Calculated properties

- K5PaF9 (Cmc21): r2SCAN meta-GGA mean Bader charge on potassium atoms 0.89 e, mean Bader charge on protactinium atoms 2.91 e, mean Bader charge on fluorine atoms -0.82 e
- C$_3$H$_6$AuIN$_2$S (P2$_1$/c, no. 14): r2SCAN+rVV10 mean Bader charge on gold atoms 0.03 e, mean Bader charge on carbon atoms 0.54 e, mean Bader charge on nitrogen atoms -1.27 e, mean Bader charge on hydrogen atoms 0.20 e, mean Bader charge on sulfur atoms 0.02 e, mean Bader charge on iodine atoms -0.31 e
- BiSbF8 (P21/m): r2SCAN+rVV10 mean Bader charge on bismuth atoms 2.32 e, mean Bader charge on antimony atoms 3.41 e, mean Bader charge on fluorine atoms -0.72 e
- GaIn$_2$LiF$_6$ (Fm-3m, no. 225): r2SCAN meta-GGA mean Bader charge on lithium atoms 0.94 e, mean Bader charge on indium atoms 0.95 e, mean Bader charge on gallium atoms 2.17 e, mean Bader charge on fluorine atoms -0.84 e
- C15H6CuN7S (Pmn21): r2SCAN+rVV10 mean Bader charge on copper atoms 0.78 e, mean Bader charge on carbon atoms 0.48 e, mean Bader charge on nitrogen atoms -1.28 e, mean Bader charge on hydrogen atoms 0.13 e, mean Bader charge on sulfur atoms 0.13 e
- NiAsP (Pmn21): r2SCAN meta-GGA mean Bader charge on nickel atoms 0.13 e, mean Bader charge on arsenic atoms 0.05 e, mean Bader charge on phosphorus atoms -0.18 e
- In$_6$AgCa (Cmmm, no. 65): r2SCAN meta-GGA mean Bader charge on calcium atoms 1.31 e, mean Bader charge on silver atoms -0.40 e, mean Bader charge on indium atoms -0.15 e
- Cu$_4$TlS$_3$ (P4/mmm, no. 123): r2SCAN meta-GGA mean Bader charge on thallium atoms 0.65 e, mean Bader charge on copper atoms 0.52 e, mean Bader charge on sulfur atoms -0.91 e
- Sr3TeS2 (P-3m1): r2SCAN+rVV10 mean Bader charge on strontium atoms 1.51 e, mean Bader charge on tellurium atoms -1.45 e, mean Bader charge on sulfur atoms -1.54 e
- LiVOsSi (F-43m): r2SCAN meta-GGA mean Bader charge on lithium atoms 0.83 e, mean Bader charge on vanadium atoms 1.05 e, mean Bader charge on osmium atoms -1.87 e, mean Bader charge on silicon atoms -0.01 e
- RhNiF$_4$ (P-1, no. 2): r2SCAN+U mean Bader charge on nickel atoms 1.51 e, mean Bader charge on rhodium atoms 1.23 e, mean Bader charge on fluorine atoms -0.68 e
- Rh$_2$CoGe$_4$ (C2/m, no. 12): r2SCAN meta-GGA mean Bader charge on cobalt atoms -0.24 e, mean Bader charge on rhodium atoms -0.51 e, mean Bader charge on germanium atoms 0.32 e
- K2CaCuCl5 (Cmc21): r2SCAN+rVV10 mean Bader charge on potassium atoms 0.86 e, mean Bader charge on calcium atoms 1.59 e, mean Bader charge on copper atoms 0.61 e, mean Bader charge on chlorine atoms -0.78 e
- Zn$_9$Ru$_2$La$_3$ (Immm, no. 71): r2SCAN meta-GGA mean Bader charge on lanthanum atoms 1.32 e, mean Bader charge on ruthenium atoms -0.78 e, mean Bader charge on zinc atoms -0.27 e
- Pu$_2$SrS$_4$ (Cmcm, no. 63): r2SCAN+rVV10 mean Bader charge on strontium atoms 1.55 e, mean Bader charge on plutonium atoms 1.82 e, mean Bader charge on sulfur atoms -1.30 e
- SrCu6As4 (I4/mmm): r2SCAN meta-GGA mean Bader charge on strontium atoms 1.40 e, mean Bader charge on copper atoms 0.23 e, mean Bader charge on arsenic atoms -0.69 e
- Zn$_4$Mg$_9$Ca$_{11}$ (Cmmm, no. 65): r2SCAN meta-GGA mean Bader charge on calcium atoms 1.23 e, mean Bader charge on magnesium atoms -0.61 e, mean Bader charge on zinc atoms -2.01 e
- Zn$_2$AuSc (F-43m, no. 216): r2SCAN meta-GGA mean Bader charge on scandium atoms 1.56 e, mean Bader charge on gold atoms -1.41 e, mean Bader charge on zinc atoms -0.08 e
- Cu$_8$Si (I4/mmm, no. 139): r2SCAN meta-GGA mean Bader charge on copper atoms -0.01 e, mean Bader charge on silicon atoms 0.09 e
- AgIr$_2$Sc$_3$ (P4/mmm, no. 123): r2SCAN meta-GGA mean Bader charge on scandium atoms 1.60 e, mean Bader charge on iridium atoms -1.84 e, mean Bader charge on silver atoms -1.13 e
- NbPtGa (P-6m2): r2SCAN meta-GGA mean Bader charge on niobium atoms 1.19 e, mean Bader charge on platinum atoms -1.24 e, mean Bader charge on gallium atoms 0.05 e
- In$_2$AuLa$_2$ (C2/m, no. 12): r2SCAN meta-GGA mean Bader charge on lanthanum atoms 1.42 e, mean Bader charge on gold atoms -1.41 e, mean Bader charge on indium atoms -0.72 e
- BiNiAs (P2$_1$/c, no. 14): r2SCAN meta-GGA mean Bader charge on nickel atoms -0.05 e, mean Bader charge on bismuth atoms 0.37 e, mean Bader charge on arsenic atoms -0.32 e
- HgLaRbCl$_6$ (P-31c, no. 163): r2SCAN+rVV10 mean Bader charge on rubidium atoms 0.88 e, mean Bader charge on lanthanum atoms 2.13 e, mean Bader charge on mercury atoms 0.97 e, mean Bader charge on chlorine atoms -0.66 e
- Al$_{12}$Pt$_7$Sc$_2$ (P-6, no. 174): r2SCAN meta-GGA mean Bader charge on scandium atoms 1.69 e, mean Bader charge on platinum atoms -3.78 e, mean Bader charge on aluminum atoms 1.92 e
- BiPt$_4$La$_6$ (Cmcm, no. 63): r2SCAN meta-GGA mean Bader charge on lanthanum atoms 1.44 e, mean Bader charge on platinum atoms -1.74 e, mean Bader charge on bismuth atoms -1.66 e
- In$_3$MnSc$_3$Ge$_2$ (P-62m, no. 189): r2SCAN meta-GGA mean Bader charge on scandium atoms 1.48 e, mean Bader charge on manganese atoms -0.36 e, mean Bader charge on indium atoms -0.35 e, mean Bader charge on germanium atoms -1.53 e
- YMg2In (P4/mmm): r2SCAN meta-GGA mean Bader charge on yttrium atoms 1.27 e, mean Bader charge on magnesium atoms 0.58 e, mean Bader charge on indium atoms -2.43 e
- MnCrP (P-62m, no. 189): r2SCAN meta-GGA mean Bader charge on chromium atoms 0.88 e, mean Bader charge on manganese atoms 0.57 e, mean Bader charge on phosphorus atoms -1.45 e
- MgB$_2$C$_2$ (Pnnm, no. 58): r2SCAN meta-GGA mean Bader charge on magnesium atoms 1.69 e, mean Bader charge on boron atoms 1.86 e, mean Bader charge on carbon atoms -2.71 e
- Ag$_3$Rb$_2$FrAs$_2$ (R-3m, no. 166): r2SCAN+rVV10 mean Bader charge on francium atoms 0.73 e, mean Bader charge on rubidium atoms 0.74 e, mean Bader charge on silver atoms -0.13 e, mean Bader charge on arsenic atoms -0.91 e
- Ti2TaO6 (P42nm): r2SCAN+U mean Bader charge on titanium atoms 2.27 e, mean Bader charge on tantalum atoms 3.05 e, mean Bader charge on oxygen atoms -1.27 e